At the PET-MAD-S 1.6 (machine-learned potential) level, SrCuSn [P63/mmc] (on the lattice of SrCuGe) (remark: without LO-TO splitting) shows a highest optical phonon frequency at Γ of 265 cm-1.